Relaxed structures from a DFT study of these cases:
- MoO2Cl2 adsorbed on a full inhibitor layer of (dimethylamino)trimethylsilane (bound by SiMe3(NMe2) + H* → SiC3H9* + C2H7N; 2.3 per nm²) on hydroxylated rutile SnO2(110), with 4.7 terminal OH and 4.7 bridging OH per nm²
- the reaction O-H* + MoO2Cl2 → O-MoO2Cl* + HCl at a full inhibitor layer of (dimethylamino)trimethylsilane (bound by SiMe3(NMe2) + H* → SiC3H9* + C2H7N; 2.3 per nm²) on hydroxylated rutile SnO2(110), with 4.7 terminal OH and 4.7 bridging OH per nm²
- the reaction O-[C3H9Si]* + MoO2Cl2 → O-MoO2Cl* + [C3H9Si]Cl at a full inhibitor layer of (dimethylamino)trimethylsilane (bound by SiMe3(NMe2) + H* → SiC3H9* + C2H7N; 2.3 per nm²) on hydroxylated rutile SnO2(110), with 4.7 terminal OH and 4.7 bridging OH per nm²
- MoO2Cl2 adsorbed on a full inhibitor layer of (dimethylamino)trimethylsilane (bound by SiMe3(NMe2) + H* → SiC3H9* + C2H7N; 2.3 per nm²), less one molecule per cell, on hydroxylated rutile SnO2(110), with 4.7 terminal OH and 4.7 bridging OH per nm²
- the reaction O-H* + MoO2Cl2 → O-MoO2Cl* + HCl at a full inhibitor layer of (dimethylamino)trimethylsilane (bound by SiMe3(NMe2) + H* → SiC3H9* + C2H7N; 2.3 per nm²), less one molecule per cell, on hydroxylated rutile SnO2(110), with 4.7 terminal OH and 4.7 bridging OH per nm²
- the reaction O-[C3H9Si]* + MoO2Cl2 → O-MoOCl2(O[C3H9Si])* at a full inhibitor layer of (dimethylamino)trimethylsilane (bound by SiMe3(NMe2) + H* → SiC3H9* + C2H7N; 2.3 per nm²), less one molecule per cell, on hydroxylated rutile SnO2(110), with 4.7 terminal OH and 4.7 bridging OH per nm²

They can include metastable forms and reference structures, such as a clean host or a free molecule. Learned potentials proposed many of the starting structures, and made any amorphous part.

A slab (C9H48O108Si3Sn48), relaxed in r2SCAN+rVV10 with the first 90 atoms held:
216
Lattice="11.7086 0 0 4.0184 10.9974 0 0 0 32.5" pbc="T T F"
H 0.828 0.143 6.004
H 3.453 1.976 6.006
H 6.062 3.806 6
H 8.692 5.643 6.003
H 11.317 7.475 6.007
H 13.927 9.304 6.001
O 2.922 1.295 6.444
O 5.537 3.125 6.444
O 8.164 4.962 6.444
O 10.786 6.794 6.445
O 13.402 8.622 6.445
O 4.319 10.459 6.444
H 6.565 1.755 6.693
H 9.187 3.588 6.692
H 11.807 5.422 6.694
H 2.718 7.256 6.695
H 5.341 9.089 6.694
H 7.963 10.921 6.693
O 7.095 1.01 7.107
O 9.716 2.843 7.107
O 12.337 4.676 7.109
O 3.249 6.51 7.108
O 5.871 8.343 7.108
O 8.492 10.176 7.108
O 9.669 0.12 8.24
O 12.29 1.953 8.241
O 3.202 3.786 8.242
O 5.824 5.619 8.24
O 8.445 7.452 8.241
O 11.066 9.284 8.242
Sn 2.659 1.777 8.392
Sn 5.279 3.61 8.392
Sn 7.901 5.443 8.391
Sn 10.522 7.275 8.392
Sn 13.143 9.109 8.392
Sn 4.056 10.942 8.392
Sn 8.5 1.793 8.464
Sn 11.122 3.626 8.466
Sn 2.034 5.459 8.466
Sn 4.655 7.292 8.465
Sn 7.277 9.125 8.466
Sn 9.898 10.958 8.466
O 4.719 1.633 8.638
O 7.339 3.466 8.635
O 9.961 5.299 8.638
O 12.582 7.132 8.639
O 3.494 8.965 8.635
O 6.116 10.798 8.637
O 7.262 0.776 9.745
O 9.883 2.609 9.745
O 12.504 4.442 9.746
O 3.417 6.274 9.745
O 6.038 8.107 9.745
O 8.659 9.94 9.746
O 11.658 0.071 10.449
O 2.571 1.904 10.45
O 5.192 3.738 10.449
O 7.813 5.571 10.449
O 10.434 7.403 10.45
O 13.055 9.236 10.45
Sn 1.314 0.911 11.747
O 5.114 1.058 11.712
Sn 3.936 2.744 11.747
O 7.735 2.891 11.712
Sn 6.556 4.577 11.747
O 10.356 4.724 11.713
Sn 9.178 6.41 11.747
O 12.977 6.557 11.713
Sn 11.799 8.243 11.747
O 3.89 8.39 11.713
Sn 14.42 10.076 11.748
O 6.511 10.223 11.714
Sn 7.173 0.905 11.802
Sn 9.794 2.737 11.802
Sn 12.415 4.57 11.802
Sn 3.328 6.403 11.802
Sn 5.949 8.236 11.802
Sn 8.57 10.069 11.803
O 9.226 0.759 11.857
O 11.847 2.592 11.857
O 2.76 4.425 11.858
O 5.381 6.258 11.858
O 8.002 8.091 11.858
O 10.623 9.924 11.857
O 2.657 1.782 13.054
O 5.278 3.615 13.054
O 7.899 5.448 13.054
O 10.52 7.281 13.055
O 13.141 9.114 13.055
O 4.054 10.947 13.054
O 7.123 0.973 13.841
O 9.755 2.813 13.845
O 3.275 6.481 13.848
O 8.515 10.134 13.845
O 12.36 4.645 13.852
O 5.895 8.313 13.852
O 9.644 0.165 15.038
O 3.173 3.831 15.033
O 5.796 5.67 15.031
O 11.036 9.329 15.04
Sn 5.835 0.008 15.141
Sn 11.697 0.02 15.099
Sn 8.475 1.85 15.131
Sn 2.611 1.857 15.108
O 12.266 2 15.054
Sn 5.228 3.688 15.096
Sn 7.843 5.515 15.111
Sn 10.469 7.35 15.099
O 8.414 7.491 15.054
Sn 13.091 9.185 15.1
O 4.668 1.695 15.175
O 7.292 3.528 15.18
Sn 11.086 3.68 15.165
O 9.903 5.363 15.198
Sn 13.712 5.513 15.154
O 12.529 7.2 15.199
Sn 4.617 7.344 15.162
O 3.441 9.032 15.193
Sn 7.243 9.176 15.156
O 6.067 10.866 15.205
O 7.22 0.847 16.416
O 9.828 2.668 16.458
O 12.452 4.525 16.452
O 3.365 6.344 16.46
O 5.985 8.194 16.455
O 8.614 10.003 16.457
O 5.15 3.813 17.129
O 11.609 0.151 17.157
O 2.538 1.996 17.172
O 7.731 5.626 17.177
O 10.378 7.483 17.156
O 12.988 9.331 17.158
O 5.065 1.102 18.217
O 10.285 4.776 18.228
O 3.822 8.451 18.228
O 7.703 2.934 18.319
O 12.94 6.634 18.289
O 6.488 10.3 18.318
Sn 1.29 0.973 18.429
Sn 7.12 0.975 18.431
Sn 9.13 6.453 18.425
Sn 11.767 8.29 18.435
Sn 14.388 10.125 18.434
Sn 3.932 2.822 18.464
Sn 9.75 2.802 18.53
Sn 6.489 4.605 18.488
Sn 12.356 4.655 18.499
Sn 3.282 6.471 18.536
Sn 5.889 8.318 18.5
Sn 8.53 10.136 18.529
O 9.174 0.792 18.697
O 11.821 2.637 18.667
O 2.712 4.479 18.667
O 5.353 6.319 18.676
O 7.971 8.14 18.678
O 10.616 9.981 18.683
O 2.675 1.761 19.805
O 5.331 3.526 19.757
O 7.929 5.419 19.81
O 10.548 7.237 19.776
O 13.17 9.078 19.799
O 4.091 10.912 19.779
H 3.19 1.045 20.247
H 8.454 4.692 20.236
H 11.083 6.465 20.167
H 13.698 8.341 20.217
H 4.626 10.138 20.167
H 6.08 2.335 20.29
O 11.977 5.127 20.425
O 5.529 8.808 20.426
O 6.589 1.429 20.458
O 9.547 3.275 20.482
O 3.065 6.973 20.479
O 8.434 10.656 20.498
H 5.874 0.779 20.671
H 11.361 4.465 20.774
H 4.929 8.144 20.798
H 8.615 0.399 21.523
H 2.212 4.065 21.545
H 7.494 7.751 21.493
H 3.98 4.104 21.648
H 10.368 0.378 21.751
H 9.239 7.772 21.797
Si 9.518 2.674 22.028
Si 3.05 6.353 22.021
Si 8.302 10.037 22.044
C 9.433 0.816 22.108
C 3.056 4.495 22.082
C 8.277 8.18 22.115
H 5.878 10.509 22.283
H 11.978 2.779 22.393
H 7.119 3.246 22.374
H 5.506 6.551 22.414
H 12.346 6.779 22.387
H 10.735 10.225 22.539
H 2.828 0.906 22.791
H 13.311 8.192 22.845
C 6.785 10.811 22.809
C 11.096 3.184 22.897
C 8.062 3.49 22.869
H 8.17 4.579 22.862
C 4.602 6.931 22.901
C 13.271 7.098 22.871
H 11.224 4.267 22.977
H 4.689 8.019 22.974
C 9.815 10.608 22.99
H 9.292 0.506 23.148
H 5.885 0.698 23.059
H 3.003 4.165 23.125
H 8.101 7.864 23.148
H 11.097 2.783 23.915
H 7.982 3.174 23.912
H 4.602 6.539 23.922
H 13.225 6.795 23.92
H 6.682 10.507 23.855
H 9.771 10.219 24.011

A slab (C9ClH47MoO110Si3Sn48), relaxed in r2SCAN+rVV10 with the first 90 atoms held:
219
Lattice="11.7086 0 0 4.0184 10.9974 0 0 0 35" pbc="T T F"
H 0.828 0.143 6.003
H 3.453 1.976 6.006
H 6.062 3.806 6
H 8.692 5.643 6.003
H 11.317 7.475 6.007
H 13.927 9.304 6.001
O 2.922 1.295 6.444
O 5.537 3.125 6.444
O 8.164 4.962 6.444
O 10.786 6.794 6.445
O 13.402 8.622 6.445
O 4.319 10.459 6.444
H 6.565 1.755 6.693
H 9.187 3.588 6.692
H 11.807 5.422 6.694
H 2.718 7.256 6.695
H 5.341 9.089 6.694
H 7.963 10.921 6.693
O 7.095 1.01 7.107
O 9.716 2.843 7.107
O 12.337 4.676 7.109
O 3.249 6.51 7.108
O 5.871 8.343 7.108
O 8.492 10.176 7.108
O 9.669 0.12 8.24
O 12.29 1.953 8.241
O 3.202 3.786 8.242
O 5.824 5.619 8.24
O 8.445 7.452 8.241
O 11.066 9.284 8.242
Sn 2.659 1.777 8.392
Sn 5.279 3.61 8.392
Sn 7.901 5.443 8.391
Sn 10.522 7.275 8.392
Sn 13.143 9.109 8.392
Sn 4.056 10.942 8.392
Sn 8.5 1.793 8.464
Sn 11.122 3.626 8.466
Sn 2.034 5.459 8.466
Sn 4.655 7.292 8.465
Sn 7.277 9.125 8.466
Sn 9.898 10.958 8.466
O 4.719 1.633 8.638
O 7.339 3.466 8.635
O 9.961 5.299 8.638
O 12.582 7.132 8.639
O 3.494 8.965 8.635
O 6.116 10.798 8.637
O 7.262 0.776 9.745
O 9.883 2.609 9.745
O 12.504 4.442 9.746
O 3.417 6.274 9.745
O 6.038 8.107 9.745
O 8.659 9.94 9.746
O 11.658 0.071 10.449
O 2.571 1.904 10.45
O 5.192 3.738 10.449
O 7.813 5.571 10.449
O 10.434 7.403 10.45
O 13.055 9.236 10.45
Sn 1.314 0.911 11.747
O 5.114 1.058 11.712
Sn 3.936 2.744 11.747
O 7.735 2.891 11.712
Sn 6.556 4.577 11.747
O 10.356 4.724 11.713
Sn 9.178 6.41 11.747
O 12.977 6.557 11.713
Sn 11.799 8.243 11.747
O 3.89 8.39 11.713
Sn 14.42 10.076 11.748
O 6.511 10.223 11.714
Sn 7.173 0.905 11.802
Sn 9.794 2.737 11.802
Sn 12.415 4.57 11.802
Sn 3.328 6.403 11.802
Sn 5.949 8.236 11.802
Sn 8.57 10.069 11.802
O 9.226 0.759 11.857
O 11.847 2.592 11.857
O 2.76 4.425 11.857
O 5.381 6.258 11.858
O 8.002 8.091 11.858
O 10.623 9.924 11.857
O 2.657 1.782 13.054
O 5.278 3.615 13.054
O 7.899 5.448 13.054
O 10.52 7.281 13.055
O 13.141 9.114 13.055
O 4.054 10.947 13.054
O 7.127 0.965 13.844
O 9.745 2.817 13.847
O 3.285 6.473 13.848
O 8.527 10.125 13.849
O 12.366 4.637 13.854
O 5.911 8.284 13.855
O 12.255 2.002 15.038
Sn 11.708 0.022 15.111
O 9.653 0.17 15.06
Sn 2.607 1.845 15.095
Sn 8.474 1.848 15.13
Sn 5.225 3.672 15.111
O 3.183 3.829 15.058
Sn 7.849 5.514 15.097
O 5.792 5.649 15.092
Sn 10.475 7.342 15.092
O 8.418 7.49 15.064
Sn 13.1 9.183 15.085
O 11.04 9.328 15.056
Sn 5.838 0.002 15.156
O 4.674 1.693 15.175
O 7.281 3.529 15.208
Sn 11.083 3.675 15.173
O 9.903 5.357 15.177
Sn 13.715 5.512 15.155
O 12.535 7.197 15.179
Sn 4.618 7.344 15.167
O 3.451 9.034 15.181
Sn 7.248 9.178 15.164
O 6.067 10.853 15.156
O 7.197 0.897 16.425
O 9.785 2.705 16.473
O 12.447 4.531 16.455
O 3.368 6.341 16.461
O 5.993 8.189 16.459
O 8.582 10.052 16.478
O 2.538 1.928 17.116
O 10.399 7.424 17.133
O 13.032 9.309 17.12
O 11.69 0.145 17.173
O 5.15 3.719 17.219
O 7.771 5.601 17.165
O 3.845 8.433 18.21
O 10.28 4.769 18.276
O 12.945 6.627 18.279
Sn 7.159 0.915 18.446
O 5.119 1.118 18.429
Sn 6.514 4.616 18.415
Sn 9.153 6.449 18.435
Sn 11.78 8.283 18.381
Sn 14.427 10.125 18.382
O 6.518 10.272 18.401
Sn 1.338 0.982 18.537
Sn 3.834 2.743 18.472
O 7.654 2.909 18.512
Sn 12.371 4.637 18.503
Sn 3.272 6.487 18.547
Sn 5.908 8.299 18.506
O 10.618 9.935 18.464
O 9.213 0.793 18.618
O 11.812 2.642 18.619
Sn 9.76 2.793 18.559
O 7.978 8.099 18.646
Sn 8.543 10.121 18.583
O 2.736 4.505 18.667
O 5.352 6.279 18.67
O 13.163 9.129 19.725
O 2.656 1.833 19.771
O 7.903 5.382 19.808
O 10.565 7.256 19.756
O 4.071 10.869 19.798
O 5.217 3.7 19.899
H 11.112 6.486 20.14
H 13.695 8.401 20.147
H 4.598 10.108 20.198
H 8.414 4.674 20.268
O 12.009 5.177 20.419
O 5.531 8.699 20.433
O 6.983 0.609 20.53
O 9.651 3.162 20.536
O 3.035 7.066 20.491
O 8.841 10.254 20.577
H 6.097 0.091 20.687
H 11.377 4.535 20.773
H 4.891 8.045 20.756
H 7.103 1.357 21.147
H 12.63 2.877 21.435
H 7.548 7.416 21.433
H 9.343 0.295 21.735
Mo 5.509 3.65 21.742
H 0.469 1.22 21.784
H 2.636 4.471 21.807
O 7.049 2.965 21.941
H 9.245 7.332 21.944
H 11.879 7.458 21.944
H 2.538 0.297 22.011
Si 10.162 2.614 22.022
C 11.997 2.257 22.067
Si 2.629 6.931 22.097
C 8.282 7.806 22.138
Si 8.404 9.662 22.076
H 12.824 8.915 22.281
O 5.614 5.208 22.358
C 12.75 7.843 22.474
C 9.371 1.009 22.563
C 2.441 5.16 22.633
H 5.987 9.724 22.573
C 6.804 10.439 22.643
H 13.12 4.961 22.934
H 4.946 7.462 22.942
H 3.904 8.895 22.904
H 10.76 9.734 22.868
H 8.366 1.103 22.972
Cl 4.151 2.351 22.952
H 10.453 4.882 22.997
H 12.349 2.376 23.097
H 8.773 4.362 23.147
H 7.957 7.511 23.142
C 3.929 7.82 23.105
C 9.808 4.021 23.203
C 9.813 10.158 23.208
H 5.917 0.241 23.301
H 10.003 0.572 23.343
H 3.092 4.917 23.473
H 12.557 7.721 23.546
H 6.87 10.787 23.677
H 10.006 3.712 24.233
H 3.701 7.687 24.167
H 9.621 9.769 24.212

A slab (C9Cl2H48MoO110Si3Sn48), relaxed in r2SCAN+rVV10 with the first 90 atoms held:
221
Lattice="11.7086 0 0 4.0184 10.9974 0 0 0 35" pbc="T T F"
H 0.828 0.143 6.003
H 3.453 1.976 6.006
H 6.062 3.806 6
H 8.692 5.643 6.003
H 11.317 7.475 6.007
H 13.927 9.304 6.001
O 2.922 1.295 6.444
O 5.537 3.125 6.444
O 8.164 4.962 6.444
O 10.786 6.794 6.445
O 13.402 8.622 6.445
O 4.319 10.459 6.444
H 6.565 1.755 6.693
H 9.187 3.588 6.692
H 11.807 5.422 6.694
H 2.718 7.256 6.695
H 5.341 9.089 6.694
H 7.963 10.921 6.693
O 7.095 1.01 7.107
O 9.716 2.843 7.107
O 12.337 4.676 7.109
O 3.249 6.51 7.108
O 5.871 8.343 7.108
O 8.492 10.176 7.108
O 9.669 0.12 8.24
O 12.29 1.953 8.241
O 3.202 3.786 8.242
O 5.824 5.619 8.24
O 8.445 7.452 8.241
O 11.066 9.284 8.242
Sn 2.659 1.777 8.392
Sn 5.279 3.61 8.392
Sn 7.901 5.443 8.391
Sn 10.522 7.275 8.392
Sn 13.143 9.109 8.392
Sn 4.056 10.942 8.392
Sn 8.5 1.793 8.464
Sn 11.122 3.626 8.466
Sn 2.034 5.459 8.466
Sn 4.655 7.292 8.465
Sn 7.277 9.125 8.466
Sn 9.898 10.958 8.466
O 4.719 1.633 8.638
O 7.339 3.466 8.635
O 9.961 5.299 8.638
O 12.582 7.132 8.639
O 3.494 8.965 8.635
O 6.116 10.798 8.637
O 7.262 0.776 9.745
O 9.883 2.609 9.745
O 12.504 4.442 9.746
O 3.417 6.274 9.745
O 6.038 8.107 9.745
O 8.659 9.94 9.746
O 11.658 0.071 10.449
O 2.571 1.904 10.45
O 5.192 3.738 10.449
O 7.813 5.571 10.449
O 10.434 7.403 10.45
O 13.055 9.236 10.45
Sn 1.314 0.911 11.747
O 5.114 1.058 11.712
Sn 3.936 2.744 11.747
O 7.735 2.891 11.712
Sn 6.556 4.577 11.747
O 10.356 4.724 11.713
Sn 9.178 6.41 11.747
O 12.977 6.557 11.713
Sn 11.799 8.243 11.747
O 3.89 8.39 11.713
Sn 14.42 10.076 11.748
O 6.511 10.223 11.714
Sn 7.173 0.905 11.802
Sn 9.794 2.737 11.802
Sn 12.415 4.57 11.802
Sn 3.328 6.403 11.802
Sn 5.949 8.236 11.802
Sn 8.57 10.069 11.802
O 9.226 0.759 11.857
O 11.847 2.592 11.857
O 2.76 4.425 11.857
O 5.381 6.258 11.858
O 8.002 8.091 11.858
O 10.623 9.924 11.857
O 2.657 1.782 13.054
O 5.278 3.615 13.054
O 7.899 5.448 13.054
O 10.52 7.281 13.055
O 13.141 9.114 13.055
O 4.054 10.947 13.054
O 9.751 2.8 13.849
O 3.28 6.467 13.844
O 5.906 8.304 13.844
O 8.526 10.135 13.849
O 7.127 0.965 13.852
O 12.371 4.631 13.851
Sn 11.698 0.016 15.101
O 9.644 0.159 15.066
Sn 2.611 1.848 15.105
O 12.269 1.996 15.066
Sn 5.231 3.676 15.097
O 3.175 3.828 15.059
Sn 7.854 5.514 15.093
O 5.797 5.66 15.055
Sn 4.621 7.34 15.142
Sn 10.475 7.346 15.099
O 8.42 7.496 15.056
Sn 13.093 9.178 15.1
O 11.038 9.326 15.058
Sn 5.84 0.006 15.168
O 4.664 1.691 15.178
Sn 8.468 1.844 15.16
O 7.29 3.528 15.175
Sn 11.089 3.678 15.162
O 9.913 5.362 15.174
Sn 13.711 5.511 15.154
O 12.533 7.194 15.175
O 3.445 9.028 15.186
Sn 7.249 9.18 15.152
O 6.064 10.863 15.188
O 5.962 8.218 16.433
O 7.192 0.862 16.452
O 9.845 2.676 16.454
O 12.449 4.545 16.461
O 3.35 6.378 16.451
O 8.578 10.031 16.476
O 5.154 3.755 17.145
O 7.79 5.62 17.138
O 11.636 0.111 17.168
O 2.54 1.944 17.175
O 10.422 7.44 17.154
O 13.023 9.269 17.155
O 7.718 2.957 18.234
O 5.045 1.092 18.329
O 10.315 4.765 18.267
Sn 1.288 0.954 18.447
Sn 6.541 4.597 18.404
Sn 9.158 6.432 18.419
O 12.991 6.642 18.358
O 3.852 8.458 18.395
Sn 14.372 10.131 18.423
O 6.443 10.248 18.393
Sn 7.113 0.973 18.504
Sn 3.913 2.78 18.458
Sn 9.761 2.795 18.528
Sn 12.38 4.654 18.519
O 5.386 6.271 18.48
Sn 3.317 6.443 18.516
Sn 5.915 8.259 18.471
Sn 11.767 8.285 18.453
O 9.184 0.808 18.609
O 2.743 4.45 18.633
O 7.976 8.094 18.609
O 10.588 9.955 18.614
Sn 8.524 10.107 18.569
O 11.847 2.648 18.658
O 13.081 9.214 19.742
O 11.66 0.064 19.763
O 2.675 1.735 19.827
O 5.32 3.587 19.776
O 7.919 5.406 19.781
O 10.546 7.209 19.777
H 5.847 2.829 20.193
H 8.42 4.676 20.231
H 11.087 6.46 20.2
H 3.165 1.022 20.304
O 6.765 1.477 20.424
O 12.114 5.211 20.433
O 9.431 3.176 20.48
O 3.57 6.643 20.515
O 5.691 8.276 20.522
O 8.212 10.333 20.528
H 13.361 8.95 20.681
H 4.233 10.78 20.68
H 7.597 1.74 20.84
H 6.298 8.924 20.918
H 11.837 4.488 21.006
H 12.242 2.32 21.433
H 11.24 10.275 21.371
H 10.947 8.553 21.684
H 8.115 7.482 21.794
Mo 3.971 7.925 21.754
H 9.358 0.374 21.903
Si 9.848 2.824 22.049
O 14.104 8.611 21.973
C 10.7 9.567 21.995
Si 8.86 9.863 21.994
H 2.798 3.213 22.242
H 3.701 4.729 22.16
C 11.703 2.705 22.302
Cl 4.864 10.139 22.47
C 9.122 1.192 22.588
H 4.526 3.234 22.597
H 12.172 3.645 22.606
C 8.09 8.256 22.568
H 8.039 1.212 22.733
C 3.597 3.793 22.711
H 9.607 5.183 22.778
H 7.066 8.344 22.935
H 5.095 1.107 22.983
H 8.077 4.319 22.957
H 11.067 9.687 23.019
H 3.415 0.564 23.125
H 11.888 2.001 23.117
C 9.162 4.226 23.064
O 4.369 7.085 23.149
C 4.457 0.243 23.182
H 8.688 7.886 23.408
H 9.559 0.918 23.553
H 9.37 4.074 24.127
H 8.665 10.915 24.209
H 13.959 6.355 24.279
H 12.708 5.109 24.413
Si 3.246 4.094 24.516
C 13.686 5.429 24.785
H 1.844 2.102 24.951
H 3.525 1.793 25.391
C 2.733 2.543 25.409
Cl 5.037 4.699 25.395
H 13.579 5.642 25.851
H 2.501 2.765 26.452

A slab (C6ClH39MoO110Si2Sn48), relaxed in r2SCAN+rVV10 with the first 90 atoms held:
207
Lattice="11.7086 0 0 4.0184 10.9974 0 0 0 35" pbc="T T F"
H 0.828 0.143 6.003
H 3.453 1.976 6.006
H 6.062 3.806 6
H 8.692 5.643 6.003
H 11.317 7.475 6.007
H 13.927 9.304 6.001
O 2.922 1.295 6.444
O 5.537 3.125 6.444
O 8.164 4.962 6.444
O 10.786 6.794 6.445
O 13.402 8.622 6.445
O 4.319 10.459 6.444
H 6.565 1.755 6.693
H 9.187 3.588 6.692
H 11.807 5.422 6.694
H 2.718 7.256 6.695
H 5.341 9.089 6.694
H 7.963 10.921 6.693
O 7.095 1.01 7.107
O 9.716 2.843 7.107
O 12.337 4.676 7.109
O 3.249 6.51 7.108
O 5.871 8.343 7.108
O 8.492 10.176 7.108
O 9.669 0.12 8.24
O 12.29 1.953 8.241
O 3.202 3.786 8.242
O 5.824 5.619 8.24
O 8.445 7.452 8.241
O 11.066 9.284 8.242
Sn 2.659 1.777 8.392
Sn 5.279 3.61 8.392
Sn 7.901 5.443 8.391
Sn 10.522 7.275 8.392
Sn 13.143 9.109 8.392
Sn 4.056 10.942 8.392
Sn 8.5 1.793 8.464
Sn 11.122 3.626 8.466
Sn 2.034 5.459 8.466
Sn 4.655 7.292 8.465
Sn 7.277 9.125 8.466
Sn 9.898 10.958 8.466
O 4.719 1.633 8.638
O 7.339 3.466 8.635
O 9.961 5.299 8.638
O 12.582 7.132 8.639
O 3.494 8.965 8.635
O 6.116 10.798 8.637
O 7.262 0.776 9.745
O 9.883 2.609 9.745
O 12.504 4.442 9.746
O 3.417 6.274 9.745
O 6.038 8.107 9.745
O 8.659 9.94 9.746
O 11.658 0.071 10.449
O 2.571 1.904 10.45
O 5.192 3.738 10.449
O 7.813 5.571 10.449
O 10.434 7.403 10.45
O 13.055 9.236 10.45
Sn 1.314 0.911 11.747
O 5.114 1.058 11.712
Sn 3.936 2.744 11.747
O 7.735 2.891 11.712
Sn 6.556 4.577 11.747
O 10.356 4.724 11.713
Sn 9.178 6.41 11.747
O 12.977 6.557 11.713
Sn 11.799 8.243 11.747
O 3.89 8.39 11.713
Sn 14.42 10.076 11.748
O 6.511 10.223 11.714
Sn 7.173 0.905 11.802
Sn 9.794 2.737 11.802
Sn 12.415 4.57 11.802
Sn 3.328 6.403 11.802
Sn 5.949 8.236 11.802
Sn 8.57 10.069 11.802
O 9.226 0.759 11.857
O 11.847 2.592 11.857
O 2.76 4.425 11.857
O 5.381 6.258 11.858
O 8.002 8.091 11.858
O 10.623 9.924 11.857
O 2.657 1.782 13.054
O 5.278 3.615 13.054
O 7.899 5.448 13.054
O 10.52 7.281 13.055
O 13.141 9.114 13.055
O 4.054 10.947 13.054
O 9.751 2.801 13.848
O 12.371 4.632 13.849
O 3.282 6.468 13.845
O 5.906 8.303 13.846
O 7.126 0.966 13.852
O 8.525 10.134 13.85
Sn 11.697 0.016 15.102
O 9.644 0.159 15.066
Sn 2.611 1.848 15.103
O 12.268 1.996 15.065
Sn 5.232 3.676 15.096
O 3.175 3.828 15.06
Sn 7.855 5.514 15.095
O 5.798 5.66 15.057
Sn 4.623 7.34 15.144
Sn 10.475 7.347 15.1
O 8.42 7.496 15.058
Sn 13.093 9.178 15.101
O 11.038 9.326 15.06
Sn 5.839 0.006 15.166
O 4.664 1.691 15.177
Sn 8.469 1.844 15.158
O 7.291 3.529 15.176
Sn 11.089 3.678 15.16
O 9.913 5.362 15.175
Sn 13.711 5.511 15.152
O 12.533 7.194 15.176
O 3.445 9.028 15.188
Sn 7.247 9.179 15.155
O 6.063 10.862 15.187
O 7.194 0.86 16.45
O 3.351 6.377 16.449
O 5.962 8.217 16.44
O 9.846 2.676 16.452
O 12.448 4.545 16.457
O 8.578 10.03 16.476
O 5.157 3.756 17.144
O 7.792 5.623 17.141
O 11.635 0.109 17.169
O 2.542 1.938 17.17
O 10.419 7.443 17.157
O 13.022 9.271 17.157
O 7.721 2.959 18.236
O 5.05 1.094 18.32
O 10.315 4.768 18.265
Sn 1.288 0.953 18.445
Sn 6.541 4.598 18.404
Sn 9.159 6.436 18.425
O 12.99 6.644 18.354
O 3.849 8.454 18.407
Sn 14.371 10.129 18.427
O 6.438 10.244 18.393
Sn 7.115 0.974 18.499
Sn 3.913 2.778 18.451
Sn 9.765 2.796 18.523
Sn 12.378 4.655 18.514
O 5.387 6.27 18.478
Sn 3.316 6.437 18.511
Sn 5.912 8.258 18.484
Sn 11.766 8.287 18.456
O 9.185 0.809 18.606
O 2.739 4.445 18.621
O 7.975 8.098 18.627
O 10.583 9.957 18.622
Sn 8.52 10.112 18.565
O 11.849 2.649 18.653
O 13.075 9.219 19.749
O 11.659 0.064 19.763
O 2.682 1.729 19.821
O 5.317 3.584 19.776
O 7.922 5.403 19.786
O 10.548 7.213 19.784
H 5.85 2.824 20.185
H 8.429 4.673 20.228
H 11.091 6.46 20.204
H 3.178 1.001 20.276
O 6.776 1.489 20.419
O 12.111 5.222 20.425
O 9.453 3.173 20.479
O 3.571 6.595 20.509
O 5.675 8.249 20.541
O 8.185 10.385 20.516
H 13.356 8.921 20.68
H 4.222 10.768 20.678
H 7.61 1.764 20.823
H 11.871 4.5 21.016
H 6.273 8.896 20.95
H 12.307 2.336 21.425
H 11.226 10.325 21.376
H 10.84 8.628 21.713
Mo 3.938 7.863 21.767
H 9.4 0.388 21.889
Si 9.903 2.829 22.04
H 8.074 7.655 21.978
O 14.059 8.526 21.97
C 10.654 9.659 22.015
Si 8.828 10.027 22.013
C 11.762 2.717 22.291
Cl 4.774 10.1 22.482
C 9.175 1.201 22.585
H 12.232 3.653 22.608
H 8.092 1.229 22.729
H 4.961 1.397 22.697
H 9.646 5.192 22.747
C 8.035 8.476 22.702
H 8.13 4.31 22.952
H 7.005 8.594 23.039
H 11.037 9.768 23.034
C 4.424 0.519 23.065
H 3.354 0.743 23.056
H 11.939 2.008 23.104
C 9.216 4.234 23.054
O 4.335 7.022 23.163
H 9.615 0.914 23.544
H 8.619 8.158 23.571
H 4.718 0.357 24.105
H 9.438 4.101 24.116
